Simulation summary

polar orthorhombic ZrO2 with Ti substituting for 12.5% of the cations, clamped to the polar phase's (111) plane at 0% biaxial strain, in its own lowest orientation, one quasi-random Zr28Ti4O64 cell | HSE06 on r²SCAN+rVV10 geometries (remark: not checked against measurements) | HOMO energy relative to the polar Pca2_1 film, anion-aligned: 0.00 eV | anion-aligned conduction band edge, with the polar Pca21 film's conduction band edge as zero: 0.00 eV
am-SiO2 with a surface OH concentration of 4.1 per nm², Sn atom (in C6H18N3Sn; bonded to 3 N, and to O of the surface) of the adsorbed product of the step O-H* + Sn(NMe2)4 → O-Sn(NMe2)3* + HNMe2, coverage 0.69 per nm² | HSE06 ΔSCF on r²SCAN+rVV10 geometries (remark: not checked against measurements; one small patch, and a learned potential made the glass; the surface is metastable, as it has a lower form; the product may have lower forms) | ΔBE of Sn 3d5/2 vs. 4-fold N-coordinated Sn in gas-phase Sn(N(CH3)2)4: 1.17 eV
RhH(CO)4 adsorbed on Rh(111) precovered with 7.9 CO per nm², 1.01 nm² cell | rev-vdW-DF2 (remark: this method missed its lab check on clean surfaces; a bond is so stretched that an adsorbate may be little more than its pieces; a ligand is bound by another atom than usual; a pose with a barely broken bond is lower; an adsorbed state may be short-lived; it may split as it lands) | adsorption energy difference from the bare surface (positive if weaker): 1.16 eV
hydroxylated monoclinic ZrO2(-111), with 4.5 bridging OH per nm², C atom (in C6H6N; bonded to H and 2 C, and to Zr of the surface) of the adsorbed product of the step OH* + aniline → NHPh* + H2O, coverage 0.75 per nm² | PBEsol ΔSCF on r²SCAN+rVV10 geometries (remark: not checked against measurements; the product may have lower forms) | core-level C 1s binding-energy shift (relative to C bonded to H and 2 C in gaseous aniline, C-C 1.39 to 1.40 Å): -1.40 eV
HfO2/SiO2 dielectric stack on the (001) surface of Si0.5Ge0.5 constrained in plane to the Si lattice constant, mean line of the regular O atoms inside the amorphous SiO2 on the channel's lower face in a stack | r²SCAN ΔSCF on HSE06 geometries (remark: one small model of the interface; the alloy is an ordered stand-in; includes this model's interface dipole) | O 1s core-level shift (CLS) from the average BE inside the amorphous SiO2 covering the channel's upper face: -0.03 eV
rhombohedral Bi2Te3, point defect P_i | r²SCAN+rVV10 | d_min(P–Te), q = +3: 2.58 Å | d_min(P–Te), q = -1: 2.42 Å
amorphous In-Ga-Zn oxide (In:Ga:Zn = 1:4:1), Ga atom (bonded to 4 O at 1.83 to 1.89 Å) (the higher in coupling of 2 such), defect-free, quenched sample 4 | DFT (r2SCAN) (remark: such values missed their lab check; a learned potential made the glass) | C_Q (e²qQ/h) of ⁷¹Ga: 15.9 MHz | quadrupole asymmetry parameter η: 0.70
Ta (No. 229), random distribution of Re on the Ta sublattice, 3.0 per 100 lattice sites | DFT (PBEsol) | typical Re–Re nearest-neighbor distance: 4.68 Å | typical shortest Re–Ta distance for each Re atom: 2.76 Å | typical Ta–Ta nearest-neighbor distance: 2.82 Å
Si3N4 on the polar faces of Al0.25Ga0.75N, N atom (bonded to 2 H at 1.03 to 1.04 Å, 1 Si at 1.79 Å and 1 Ga at 1.99 Å; bonded to the added H; 1.2 Å into the amorphous Si3N4 from the interface at the metal face (0001) of Al0.25Ga0.75N) at interstitial H (charge +1; 1.8 Å into the amorphous Si3N4 from the interface at the metal face (0001) of Al0.25Ga0.75N) in a stack | HSE06 ΔSCF (remark: atoms' shifts narrowly missed their lab check; one small model of the interface; includes a wider rearrangement of the stack; a bond of the stack has broken; includes this model's interface dipole; not converged with the cell's size) | ΔEB(N 1s) with respect to the mean EB inside the Al0.25Ga0.75N without the defect: 1.72 eV
fluorinated ZnO(10-10) surface of wurtzite, 11.9 F per nm², Si atom (bonded to 3 C and Cl) of intact adsorbed SiMe3Cl, coverage 0.75 per nm² | HSE06 ΔSCF on r²SCAN+rVV10 geometries (remark: not checked against measurements; the surface is metastable, as it has a lower form; at best metastable, as a reacted form is lower; a bond of the surface opens) | Si 2p3/2 binding energy shift relative to Si bonded to 3 C and one Cl in gas-phase SiMe3Cl: 1.02 eV
gas-phase dissociative ionization e⁻ + Se(NHMe)(NEtMe) → Se(NEtMe) + NHMe⁺ (rearranged) + 2 e⁻ | PBE0-D3(BJ)//ωB97X-D3(BJ) (remark: not checked against measurements) | Eth (thermochemical, 0 K): 8.01 eV
HfO2 (Pca21), Sr on Hf's site next to Ta on Hf's site, charge 0, spin 1/2, about C1 symmetry, nucleus: Ta with 7 O at 1.85 to 2.27 Å, part of the defect, 3.71 Å from the atom with the most spin | DD-PBE0 on HSE06 geometries (remark: transition-metal guests' couplings missed their lab check; this charge is never the stable one; the PAW potential made test molecules' isotropic parts too large; the electron may be partly the host's own; the isotropic part lacks core polarization) | A_iso(¹⁸¹Ta): -0.34 MHz
step from cyclo[C(CH2CH)CHCHCHCH]* and O* (initial state) to cyclo[C(CH2C)CHCHCHCH]* and OH* (final state) on the Ir(100) facet | rev-vdW-DF2 (remark: this method missed its lab check; a lower minimum lies just before the saddle) | energy barrier measured from the isolated adsorbed reactants: 0.46 eV
amorphous indium-zinc oxide (1:1 In:Zn), O atom (neighbours Zn at 1.91 Å (which has 4 O), In at 2.12 Å (5 O), In at 2.13 Å (6 O), In at 2.52 Å (4 O); 3.52 Å from the defect) at an O vacancy holding one H (charge -1; as H on metal; the missing O was bonded to 3 In; nearest metals In at 2.1 Å, In at 2.2 Å, In at 2.3 Å, Zn at 3.1 Å and Zn at 3.2 Å) | DFT (r2SCAN) (remark: such values missed their lab check; a learned potential made the glass; it may ionize in a larger cell; metals trap two of the electrons, and in HSE06 such forms are almost never as stable as charge +1) | oxygen-17 quadrupolar coupling C_Q: -2.68 MHz | quadrupole asymmetry parameter η: 0.65
a-InGaZnO4 model prepared by cooling at 3 K/ps, O atom (neighbours Ga at 1.90 Å (which has 4 O), Zn at 1.96 Å (4 O), Ga at 1.97 Å (4 O), Zn at 2.12 Å (5 O); 3.67 Å from the defect) at interstitial H (charge -1; as H on metal; nearest metals Zn at 1.6 Å, Ga at 1.7 Å, Zn at 3.0 Å, Ga at 3.2 Å and In at 3.3 Å) | HSE06 on r²SCAN geometries (remark: such values missed their lab check; a learned potential made the glass; usually not the lowest form at this charge) | oxygen-17 quadrupolar coupling C_Q: 2.40 MHz | quadrupole asymmetry parameter η: 0.16
HfO2 on Si(001), Si dangling bond (backed by two Si and one O) with P in place of the Si (charge 0; 0.4 Å into the Si from the interface; nearest its centre are P at 0.0 Å, O at 1.7 Å and Si at 2.3 Å) in a stack | PBEsol on HSE06 geometries (remark: atoms' shifts narrowly missed their lab check; one small model of the interface) | O 1s ΔBE due to the defect (initial state, single atom, r = 1.7 Å from the defect centre): 0.35 eV | defect-induced Si 2p XPS binding energy shift in the initial-state approximation, averaged over 2 atoms located 2.3 Å from the center of the defect: 0.29 eV | Si 2p ΔBE due to the defect (initial state, single atom, r = 3.2 Å from the defect centre): 0.07 eV | O 1s ΔBE due to the defect (initial state, single atom, r = 3.4 Å from the defect centre): -0.01 eV | O 1s ΔBE due to the defect (initial state, single atom, r = 3.6 Å from the defect centre): 0.00 eV | Si 2p ΔBE due to the defect (initial state, single atom, r = 3.7 Å from the defect centre): 0.02 eV